Simulation summary

rutile-type iridium(IV) oxide, oxygen-site carbon, 6.25% C doping by r2SCAN => density of states within about 0.4 eV of the Fermi energy 0.446 states/eV per atom
Hf3Zr2S6Se4 (space group P3m1) by HSE06+D3(BJ) => calculated largest eigenvalue gap in the neighborhood of the Fermi level 0.852 eV, calculated gap between the highest occupied and lowest unoccupied levels 0.852 eV
TiW<sub>2</sub>CrN<sub>2</sub> (space group P4mm, no. 99), (110) slab, 6.3 Å thick film by MACE-MPA-0 (machine-learned potential) => γ<sub>surf</sub> 1.9 J/m^2
Ru2Co2NiAl5 (space group R-3m), (11-20) surface, 8.2 Å film by r2SCAN => density of states within about 0.2 eV of the Fermi energy 0.613 states/eV per atom
YNb2Al4 (space group I4/mmm), Ta substituting for Nb, 1 in 8 by r2SCAN => density of states within about 0.4 eV of the Fermi energy 0.537 states/eV per atom
zinc monoselenide, zinc-site scandium, site fraction 1/16 by SCAN+rVV10 (remark: doubtful) => total spin moment per cell 0.925 Bohr magnetons, largest local spin magnetic moment μ<sub>spin</sub> 0.565 Bohr magnetons
NiBiTe (space group P3m1, no. 156), bismuth-site indium, site fraction 1/9 by PET-MAD-S 1.6 (machine-learned potential) => substitution energy 0.1 eV
BaCuSb (space group P6<sub>3</sub>/mmc, no. 194), antimony-site tin, site fraction 1/8 by PBEsol (remark: doubtful) => total spin moment per cell 0.314 Bohr magnetons, largest local spin magnetic moment μ<sub>spin</sub> 0.031 Bohr magnetons
rutile-type ruthenia, ruthenium-site germanium, site fraction 1/8 by PET-MAD-S 1.6 (machine-learned potential) => substitution energy -1.2 eV
Sc<sub>4</sub>InN<sub>3</sub> (space group P6<sub>3</sub>/mmc, no. 194) by r²SCAN+SOC => density of states within about 0.4 eV of the Fermi energy 0.248 states/eV per atom
Zn<sub>6</sub>InGa<sub>8</sub> (space group R-3, no. 148) by HSEsol (remark: doubtful) => density of states within about 0.4 eV of the Fermi energy 0.315 states/eV per atom
CdSnZn<sub>2</sub>Te<sub>4</sub> (space group I-4, no. 82), (100) slab, 13.0 Å thick film by r²SCAN+rVV10 (remark: doubtful: the cells may differ in a second way, such as a distortion that only some of them made, so their differences needn't come from the stated change) => calculated energy gap 1.0 eV